[SCAN+rVV10] PtAuPb2 in R-3m: formation enthalpy = -0.07 eV/atom
[LDA] Ge3S2Te4 in P3m1, (0001) in-plane biaxial strain of +1%, no out-of-plane cell relaxation: average DOS within approximately ±0.2 eV of the Fermi level = 0.656 states/eV per atom
[r2SCAN] Ni3Cu2Ga in Cmmm, under uniaxial strain of +3% in the [001] direction: average DOS within approximately ±0.2 eV of the Fermi level = 0.562 states/eV per atom, E(ε) − E(0) = 2.015 meV per atom, uniaxial stress (tension positive) = 1.955 GPa
[r2SCAN] CuNbO3 in R-3: formation enthalpy = -2.12 eV/atom